First-principles data

MnNbSe3 (space group P21/m)
functional: r2SCAN+rVV10
remark: doubtful: this method may have relaxed the cell to another structure than the given one
DOS near EF (about ±0.2 eV): 0.539 states/eV per atom
maximum atom-resolved spin moment: 4.097 μ_B

RhCo₂Ir₂Al₅ (space group P4/mmm)
functional: LAK
remark: doubtful: it includes the strain energy of another functional's geometry
E_f: -0.85 eV/atom

ordered Ta₀.₅Nb₀.₅Co₂ (space group P-3m1)
functional: HSE
net magnetic moment μ: 1.59 μ_B/atom

CaAs (space group P-62m), uniaxial strain ∥ [0001]: -1%
functional: GGA-PBEsol
DOS near EF (about ±0.4 eV): 0.136 states/eV per atom
strain energy Es: 0.694 meV atom⁻¹
uniaxial stress σ (positive in tension): -0.928 GPa